DFT results

rhombohedral ordered Ta0.8Nb0.2C [R-3m] (uniaxial strain ∥ [0001]: -1%) was studied in SevenNet-0 (machine-learned potential), where its strain energy equals 0.873 meV atom⁻¹ and its uniaxial stress (+ tensile, − compressive) equals -2.457 GPa.

Within GFN1-xTB (tight binding), InGaN2 [Cm] (-2.25% biaxial strain in the (010) plane) is found to have a strain energy of 7.752 meV atom⁻¹ and an average in-plane normal stress (+ tensile, − compressive) of -3.733 GPa.

tetragonal ordered Ba0.5Sr0.5ZrO3 [P4/mmm] ((001)-plane biaxial strain: -4.5%) was studied in LDA, where its strain energy equals 82.61 meV atom⁻¹ and its average in-plane normal stress (+ tensile, − compressive) equals -23.06 GPa.

zinc-blende AlP [F-43m] (uniaxial strain ∥ [001]: -1.5%) was studied in PBE, where its strain energy equals 1.249 meV atom⁻¹ and its uniaxial stress (+ tensile, − compressive) equals -1.238 GPa.